Simulation summary

When Mg₂HgZnS₄ [R3m] is calculated with DFT-PBEsol, the hole eff. mass (directional harmonic avg.) is 0.424 m0, the shear modulus (VRH average) is 19.02 GPa, the isotropic Young's modulus in the Voigt–Reuss–Hill (VRH) scheme is 51.77 GPa, the C11 is 92.45 GPa and the C12 is 47.80 GPa. We ran DFT-PBEsol on FeCo₂NiN [P4/mmm] (lattice parameters set to FeCo₂PdN values) and found that its DOS near E_F (about ±0.2 eV) is 1.021 states/eV per atom, its spin polarisation near the Fermi level is -66.50 % and its maximum local spin moment is 2.423 μB. We ran HSE06+BSE on ordered Sn₀.₅Si₀.₅O₂ [I4₁/a] and found that its refractive index n at 589 nm with electron-hole interaction is 2.014. We ran HISS on CaRuN [P4₂/mmc] and found that its B_0 is 137 GPa. We ran DFT-r2SCAN on Zn₃Se₂Te [Imm2] ((001) in-plane biaxial strain of -3%) (remark: without LO-TO splitting) and found that its highest phonon wavenumber at q = 0 (without LO–TO splitting) is 226 cm-1. We ran MACE-MPA-0 (machine-learned potential) on Rb₃AlGa₂O₆ [C2/m] and found that its shear modulus (VRH average) is 55.08 GPa, its isotropic Young's modulus in the Voigt–Reuss–Hill (VRH) scheme is 140.1 GPa, its Hill-averaged Poisson ratio is 0.272, its polycrystalline longitudinal elastic wave velocity v_l is 5.710 km/s, its transverse elastic wave velocity in the polycrystal is 3.196 km/s and its Debye temperature from elastic constants is 446.9 K. When Au2MgSiS4 [Pmn21] is calculated with r2SCAN+SOC (remark: doubtful: it includes the strain energy of another functional's geometry), the formation enthalpy is -0.64 eV atom⁻¹. When BaCaZn₂Al₂ [P-3m1] is calculated with DFT-PBEsol, the formation enthalpy is -0.25 eV atom⁻¹. When Ti₂ZrMoN₄ [P-6m2] is calculated with DFT-r2SCAN, the D_calc is 6.736 g/cm³, the avg. NN distance r_NN is 2.164 angstrom, the a is 2.962 angstrom, the lattice parameter c is 10.99 angstrom and the average distance from the Zr site to its 6 nearest neighbors is 2.302 angstrom. We ran DFT-HSE06 on CrHfAs₂ [P-3m1] ((0001) in-plane biaxial strain of -2%) and found that its volume per atom is 18.1 Å3/atom. When Na₄H₄TeS₃ [P1] is calculated with DFT-r2SCAN, the calculated band gap is 1.11 eV. When NaAgGa₂O₄ [R-3m] (1:1 superlattice) is calculated with DFT-r2SCAN, the electron effective mass is 0.33 m0. We ran DFT (LDA) on BaNiAs2 [Cmcm] (remark: doubtful: it includes the strain energy of another functional's geometry) and found that its formation enthalpy is -0.79 eV atom⁻¹. When MAX-phase Zr₂InN ((11-20) in-plane biaxial strain of -1%) is calculated with DFT-r2SCAN, the volume per atom is 17.2 Å3/atom. When NaSrP [P4/nmm] is calculated with PET-OMat-S (machine-learned potential), the formation enthalpy is -0.64 eV atom⁻¹. When MgHg₃Se₂Te₂ [P3m1] (under 8 GPa) is calculated with DFT-r2SCAN, the volume per atom is 28.0 Å3/atom.